At the DFT (r2SCAN) level, NaAlSiO4 (P63) shows a CBM effective mass of 0.51 mₑ.
According to DFT-PBEsol, Cd5PbS2Se4 (Cm, #8) (-0.75% uniaxial strain along [010]) has a CBM effective mass of 0.20 mₑ.
At the DFT-PBE level, Sc3InZn2O8 (R-3m, #166) shows a CBM effective mass of 0.35 mₑ.
According to GFN1-xTB (tight binding), Ti3ZrO8 (C222, #21) (-1.5% uniaxial strain along [001]) (remark: doubtful) has a CBM effective mass of 1.24 mₑ.
At the rev-vdW-DF2 level, BFO (P4mm, #99) (+1.6% biaxial strain in the (001) plane) shows a CBM effective mass of 1.95 mₑ.
According to MS2, an ultrathin sheet of hafnium disulphide (+2.25% biaxial strain in its plane) has a CBM effective mass of 0.50 mₑ.
According to DFT (r2SCAN), Li5PS4Cl2 (Amm2, #38) (-1% biaxial strain in the (001) plane) has a CBM effective mass of 1.16 mₑ.
At the DFT-PBE level, Zr3Si3N8 (R3, #146) (on the lattice of Zr3Ge3N8) shows a CBM effective mass of 0.71 mₑ.
At the DFT-PBEsol level, ScInGa2O6 (R3) (+2.25% biaxial strain in the (0001) plane) shows a CBM effective mass of 0.27 mₑ.
At the PBE+D3(BJ) level, Mo4S6SeTe (Pm) (at 4 GPa) (remark: doubtful: the gap is so narrow that the bands may be inverted) shows a CBM effective mass of 0.64 mₑ.
According to non-SCC DFTB+LJ (tight binding), h-boron nitride (P6_3/mmc, #194) (-1% biaxial strain in the (0001) plane) has a CBM effective mass of 0.55 mₑ.
According to DFT (r2SCAN), PtSn2HfSe8 (C2/m, #12) (remark: doubtful) has a CBM effective mass of 0.31 mₑ.
According to DFT-PBE, CaGaGeH (P3m1) (-1% biaxial strain in the (0001) plane) (remark: doubtful) has a CBM effective mass of 0.22 mₑ.
According to optB88-vdW, HfZr2SiO8 (Cmmm, #65) has a CBM effective mass of 0.80 mₑ.
According to GLLB-SC, MoSSe (P-6m2) (+1% biaxial strain in the (0001) plane) has a CBM effective mass of 0.62 mₑ.
According to PBE+U, TiZrHf2Se8 (P-42m, #111) has a CBM effective mass of 0.17 mₑ.
At the GLLB-SC level, ZnSnS2 (R3m, #160) shows a CBM effective mass of 0.48 mₑ.
According to PBE+D3(BJ), WSSe (Cm) (-1.6% biaxial strain in the (100) plane) (remark: doubtful) has a CBM effective mass of 0.43 mₑ.
According to DFT-PBEsol, CsYO2 (P63/mmc) has a CBM effective mass of 0.45 mₑ.
At the DFT-PBE level, InSc6N7 (R-3m, #166) (remark: doubtful: the gap is so narrow that the bands may be inverted) shows a CBM effective mass of 0.32 mₑ.
According to DFT-PBE, SnTiS4 (P-3m1, #164) (on the lattice of HfSnS4) (remark: doubtful) has a CBM effective mass of 0.82 mₑ.
At the DFT-PBE level, corundum-type In2O3 (R-3c) (+3% uniaxial strain along [0001]) shows a CBM effective mass of 0.15 mₑ. As measured, unstrained In2O3 (cubic, Ia-3) has an electron mass of 0.3 m_e.
According to PBE+D3, AuBr (P42/ncm) has a CBM effective mass of 0.57 mₑ.
At the PW91 level, Nb2LiNaO6 (R3, #146) (+0.5% biaxial strain in the (0001) plane) (remark: doubtful: the k-points may have missed a band edge, or a crossing of bands) shows a CBM effective mass of 1.24 mₑ.
According to DFT (r2SCAN), La2O2Se (P-3m1) (remark: doubtful) has a CBM effective mass of 0.90 mₑ.
According to r2SCAN+rVV10, Cu2ClI (Amm2, #38) has a CBM effective mass of 0.25 mₑ.
At the DFT (LDA) level, BeLiAs (P4/nmm, #129) (-1% uniaxial strain along [100]) shows a CBM effective mass of 0.30 mₑ.
According to DFT-PBE, GeSn2N4 (Pm, #6) has a CBM effective mass of 0.13 mₑ.
At the DFT-PBE level, ZrSi2O6 (C222, #21) shows a CBM effective mass of 0.70 mₑ.
According to DFT (r2SCAN), HgCd3S4 (P3m1, #156) has a CBM effective mass of 0.11 mₑ.
At the DFT-PBEsol level, Hf2ScKO6 (Amm2, #38) (remark: doubtful) shows a CBM effective mass of 2.27 mₑ.
According to DFT-PBEsol, ZrHfGe2O8 (Cm, #8) (remark: doubtful) has a CBM effective mass of 0.92 mₑ.